zinc-blende GaP, Ce-for-Ga substitution; DFT (r2SCAN); Bader charge of the Ce atom in charge state +1: 1.65 e; Bader charge of the Ce atom in charge state 0: 1.56 e